DFT results

- H-transfer step from adsorbed SiH2OH to the Ru(0001) surface, SiH2OH* → SiHOH* + H*: rev-vdW-DF2 (remark: not checked against measurements; a bond is so stretched that an adsorbate may be little more than its pieces) surface reaction energy ΔE, each adsorbate in its own cell -0.34 eV